Calculated properties

AM05 predicts that Ga3Al2PSb4 [R3m] (remark: doubtful: it includes the strain energy of another functional's geometry) has an energy of formation of -0.13 eV/atom.
r2SCAN+D3(BJ) predicts that famatinite (Cu3SbS4) has a density of states within about 0.4 eV of the Fermi level of 0.216 states/eV per atom.
HSE06 gives Cu substituting for Ni (site 1 of 2) in RhNi3Al4 [P4/mmm] (1 in 12) a density of states within about 0.4 eV of the Fermi level of 0.344 states/eV per atom.
r2SCAN+D3(BJ) predicts that Zn substituting for In in InGa7Se6S2 [P3m1] (1 in 4) has a lattice constant a of 3.742 Å, a lattice constant c of 31.73 Å, a mean distance from the doped site to its 4 nearest neighbours of 2.431 Å and a change in volume per atom of -1.254 %.
OFR2 predicts that Sc substituting for La in orthorhombic LaTiO3 [Pnma] (1 in 8) has a density of states within about 0.4 eV of the Fermi level of 0.535 states/eV per atom.
HSE06 gives aluminum diboride (11-20) [P6/mmm] (4.5 Å film) a density of states within about 0.2 eV of the Fermi level of 0.202 states/eV per atom.
revTPSS predicts that an atomically thin sheet of beta-tellurium monoiodide (1 layer) has a theoretical smallest direct gap of 1.278 eV. When bulk TeI (α, P-1) is measured, the optical gap is 1.32 eV (single crystal, 300 K, allowed transition, optical absorption).
r²SCAN gives Co12Hf2Si7 [P-6] a lattice constant a of 8.955 Å and a lattice constant c of 3.540 Å.
r²SCAN gives As(Se) (next to 1 Mo and 2 Ti) in a sheet of MoTiSe4 (12.5% As) a height between the outermost atoms of 3.344 Å, a mean distance from the doped site to its 3 nearest neighbours of 2.561 Å and a change in area per atom of -0.215 %.
PET-OMAD-S (machine-learned potential) predicts that In5TiZr4 (110) [P4/mmm] (6.5 Å film) has a surface energy of 1.35 J/m2.
PET-OMat-S (machine-learned potential) predicts that cubic perovskite SrFeO3 [Pm-3m] has a longitudinal speed of sound in a polycrystal of 6.711 km/s, a transverse speed of sound in a polycrystal of 3.982 km/s and an elastic Debye temperature of 575.2 K.
r²SCAN gives Se substituting for S (next to 6 Sr) in Sr3CaS4 [P4/mmm] (1 in 16) a lattice constant a of 4.233 Å, a lattice constant c of 11.94 Å, a mean distance from the doped site to its 6 nearest neighbours of 3.046 Å and a change in volume per atom of 0.827 %.